Compound & Space group & Theory & Result \\
\hline
intermetallic V6MnNi & Pm-3 & r²SCAN & average Bader volume per V atom 11.5 Å3; average Bader volume per Mn atom 15.9 Å3; average Bader volume per Ni atom 16.1 Å3 \\
AuTe2F & Cm & r²SCAN+rVV10 & average Bader volume per Au atom 24.6 Å3; average Bader volume per Te atom 28.8 Å3; average Bader volume per F atom 15.6 Å3 \\